Calculated properties

Q: What does r2SCAN give for VW₆Cr (space group Cmmm)?
A: The interband imaginary permittivity ε″ at 0.5 eV is 40, the interband imaginary permittivity ε″ at 0.75 eV is 34, the interband imaginary permittivity ε″ at 1 eV is 40, the interband imaginary permittivity ε″ at 1.25 eV is 39, the interband imaginary permittivity ε″ at 1.5 eV is 33 and the interband imaginary permittivity ε″ at 2 eV is 26.

Task: estimate the r2SCAN result for VRh₆Sb (space group P4/mmm).
Answer: interband imaginary permittivity ε″ at 0.5 eV 43, interband imaginary permittivity ε″ at 0.75 eV 42, interband imaginary permittivity ε″ at 1 eV 64, interband imaginary permittivity ε″ at 1.25 eV 64, interband imaginary permittivity ε″ at 1.5 eV 68 and interband imaginary permittivity ε″ at 2 eV 50

Task: estimate the r2SCAN result for Mg₅Ta₃N₈ (space group R3̄m).
Answer: interband imaginary permittivity ε″ at 3 eV 4.3 and interband imaginary permittivity ε″ at 5 eV 4.1

Task: estimate the r2SCAN result for Y₂ScGa (space group P4/mmm).
Answer: interband imaginary permittivity ε″ at 0.5 eV 34, interband imaginary permittivity ε″ at 0.75 eV 34, interband imaginary permittivity ε″ at 1 eV 32, interband imaginary permittivity ε″ at 1.25 eV 25, interband imaginary permittivity ε″ at 1.5 eV 23 and interband imaginary permittivity ε″ at 2 eV 18

Q: What does r2SCAN give for LaRhPdIn2 (space group P4/nmm)?
A: The interband imaginary permittivity ε″ at 0.5 eV is 87, the interband imaginary permittivity ε″ at 0.75 eV is 47, the interband imaginary permittivity ε″ at 1 eV is 40, the interband imaginary permittivity ε″ at 1.25 eV is 23, the interband imaginary permittivity ε″ at 1.5 eV is 18 and the interband imaginary permittivity ε″ at 2 eV is 14.

Q: What does r2SCAN give for HfCoRu₂C (space group P4/mmm)?
A: The interband imaginary permittivity ε″ at 3 eV is 27 and the interband imaginary permittivity ε″ at 5 eV is 13.

Q: What does r2SCAN give for Sc₂IrPdIn₄ (space group Amm2)?
A: The interband imaginary permittivity ε″ at 0.5 eV is 53, the interband imaginary permittivity ε″ at 0.75 eV is 42, the interband imaginary permittivity ε″ at 1 eV is 31, the interband imaginary permittivity ε″ at 1.25 eV is 28, the interband imaginary permittivity ε″ at 1.5 eV is 23 and the interband imaginary permittivity ε″ at 2 eV is 18.

Task: estimate the r2SCAN result for La₃Ir₂Sn₇ (space group Cmmm).
Answer: interband imaginary permittivity ε″ at 3 eV 15 and interband imaginary permittivity ε″ at 5 eV 9.7

Task: estimate the r2SCAN result for Au10In3 (space group P63/m).
Answer: interband imaginary permittivity ε″ at 3 eV 8.6 and interband imaginary permittivity ε″ at 5 eV 4.2

Q: What does r2SCAN give for Ca₂GaGe (space group P2₁/m)?
A: The interband imaginary permittivity ε″ at 0.5 eV is 3.4, the interband imaginary permittivity ε″ at 0.75 eV is 3.8, the interband imaginary permittivity ε″ at 1 eV is 7.0, the interband imaginary permittivity ε″ at 1.25 eV is 8.6, the interband imaginary permittivity ε″ at 1.5 eV is 13 and the interband imaginary permittivity ε″ at 2 eV is 17.

Q: What does r2SCAN+rVV10 give for BaPtSb (space group P-6m2)?
A: The interband imaginary permittivity ε″ at 3 eV is 3.0 and the interband imaginary permittivity ε″ at 5 eV is 6.5.

Q: What does r2SCAN give for MnRhPdZn (space group F4̄3m)?
A: The interband imaginary permittivity ε″ at 3 eV is 13 and the interband imaginary permittivity ε″ at 5 eV is 7.0.

Q: What does r2SCAN give for Y2ZnSi2 (space group P4/mbm)?
A: The interband imaginary permittivity ε″ at 0.5 eV is 38, the interband imaginary permittivity ε″ at 0.75 eV is 28, the interband imaginary permittivity ε″ at 1 eV is 22, the interband imaginary permittivity ε″ at 1.25 eV is 23, the interband imaginary permittivity ε″ at 1.5 eV is 21 and the interband imaginary permittivity ε″ at 2 eV is 16.

Task: estimate the r2SCAN result for Ag₂Au₃Zn₈ (space group C2/m).
Answer: interband imaginary permittivity ε″ at 0.5 eV 100, interband imaginary permittivity ε″ at 0.75 eV 60, interband imaginary permittivity ε″ at 1 eV 39, interband imaginary permittivity ε″ at 1.25 eV 33, interband imaginary permittivity ε″ at 1.5 eV 29 and interband imaginary permittivity ε″ at 2 eV 16

Q: What does r2SCAN give for Mg₄RhPt₃ (space group P4/mmm)?
A: The interband imaginary permittivity ε″ at 3 eV is 8.0 and the interband imaginary permittivity ε″ at 5 eV is 5.0.

Task: estimate the r2SCAN result for Y₂CuGa₂ (space group C2/m).
Answer: interband imaginary permittivity ε″ at 0.5 eV 47, interband imaginary permittivity ε″ at 0.75 eV 45, interband imaginary permittivity ε″ at 1 eV 37, interband imaginary permittivity ε″ at 1.25 eV 29, interband imaginary permittivity ε″ at 1.5 eV 21 and interband imaginary permittivity ε″ at 2 eV 12